Computed values

At the HSE06 level, V_O with added H near the a-SiO₂/a-InGaZnO₄ interface (model 2) (depth in a-InGaZnO₄ = 3.2 Å, relative to interface 1) (remark: one site in one model; a nearby site is lower; a lower state of another sort isn't counted; a lower structure may be missing; the passivant doesn't stay bonded at the defect; includes a wider rearrangement of the stack; an unsure charge correction; not checked against measurements) shows a binding energy (positive if bound) relative to interstitial H 5.0 Å into the amorphous InGaZnO4 (Fermi level at the VBM of amorphous InGaZnO4) of 1.75 eV.